HSE06 hybrid DFT run on CrCu2S4 in I-42m, under 2 GPa pressure finished: calculated bandgap energy = 1.18 eV
r2SCAN meta-GGA run on Mn in R-3m, biaxial ε∥ = +1%, (0001) plane finished: strain perpendicular to the (0001) plane = -0.677 %
SevenNet-l3i5 (machine-learned potential) run on CoEuGe3 in I4mm finished: formation energy per atom = -0.51 eV per atom
DFT (PBEsol) run on CuAg in P6_3/mmc (remark: doubtful: the cell is unstable against strain in DFT) finished: C11 = 94.59 GPa, C12 = 134.4 GPa, C13 = 80.75 GPa, C33 = 158.4 GPa, C44 = 38.52 GPa
DFT-LDA run on Mg2CdZnTe2Se2 in Pmm2 finished: Mg2CdZnTe4–Mg2CdZnSe4 mixing energy (Pmm2 endmembers as reference) = 18.08 meV per atom
PET-OMat-S (machine-learned potential) run on YCuS2 in P2/m finished: lowest q = 0 optical phonon frequency ν_opt (minus sign if imaginary) = 84.24 1/cm, lattice thermal conductivity at room temperature, averaged over x, y and z = 2.349 W m⁻¹ K⁻¹, directionally averaged lattice thermal conductivity at room temperature without isotope scattering = 2.355 W m⁻¹ K⁻¹
DFT (PBEsol) run on MoW2NbC4 in Cmm2 finished: atomic volume = 10.5 Å^3/atom
vdW-DF3-opt1 run on Al3MgSr in I-4m2 finished: calculated bandgap energy = 0.00 eV